## tetragonal TiSnTe (space group P4/nmm)
PET-OMat-S (machine-learned potential) results
B0: 76 GPa

## antiperovskite Mn3ZnN
LDA (VWN) results
net spin moment: 1.39 μB per atom

## AgAl5 (space group Pmmm)
WC results
atomic volume: 16.3 Å³/atom

## tetragonal LaAg2Sn2 (space group I4/mmm)
r2SCAN+SOC results
ΔEf: -0.48 eV/atom

## orthorhombic ScPb2NbO6 (space group Amm2)
PBEsol results
ΔEf: -2.39 eV/atom

## rhombohedral Ca2Rh3In (space group R-3m)
HSE06 results
ΔEf: -0.56 eV/atom

## BaHfAs2O8 (space group C2/m), at 16 GPa
PBEsol results
atomic volume: 12.3 Å³/atom

## tetragonal SrMgZnGa2 (space group I-4m2), at 1 GPa
r2SCAN results
min. optical phonon freq. at Γ (imag. as negative): 97.33 cm^-1